DFT results

amorphous SiO$_{2}$ with 4.1×10¹⁴ OH/cm², reaction O-H* + Ru(tmm)(CO)3 → O-Ru(CO)3(tmm·H)* (Ru(tmm)(CO)3 = tricarbonyl(trimethylenemethane)ruthenium) at a full inhibitor layer of tris(dimethylamino)(methyl)silane (bound by SiMe(NMe2)3 + H* → SiC5H15N2* + C2H7N; 1.4 per nm²), less one molecule per cell,, surface cell area 1.45 nm² | rev-vdW-DF2//r2SCAN+rVV10 (remark: not checked against measurements; one patch of a glass that a learned potential made; the slab has a lower form) | TS energy relative to separated reactants 0.36 eV | activation barrier relative to the adsorbed state 1.06 eV | TS energy on the inhibited surface relative to that on the uninhibited surface, each at its best site 0.12 eV | ΔE, separated reactants → adsorbed products -1.06 eV